Crystal & Symmetry & Method & Remark & Result \\
\hline
ZrBaP$_2$ & #166 & OFR2 & - & D(E) averaged from about 0.2 eV below to about 0.2 eV above E$_F$ 0.161 states/eV per atom; average Fermi velocity 5.094 10⁵ m/s \\
In$_3$P$_2$As & #115 & DFT-PBEsol & - & cell volume per atom 26.3 Å³ per atom \\
Sr2PtNi3 & R-3m & MACE-MPA-0 (machine-learned potential) & without LO-TO splitting & highest-frequency Γ mode without LO–TO splitting 172 cm^-1 \\
In5NP3As & Imm2 & MS2 & doubtful: the gap is so narrow that the bands may be crossed or inverted & calculated minimum vertical band gap 0.063 eV \\